DFT results

[r2SCAN ΔSCF on r2SCAN+rVV10 geometries] hydroxyl-covered m-HfO₂(-111) with terminal OH at 2.3/nm², bridging OH at 2.3/nm² and H₂O at 2.3/nm², C atom (bonded to 3 H and C; one of 2 alike) of intact adsorbed iPrOH, surface coverage 0.76 nm⁻² (remark: its lab check passed, but had no case like this): C 1s core ionization energy (relative to the vacuum level of the surface with no adsorbate, calibrated using one experimental peak) = 290.22 eV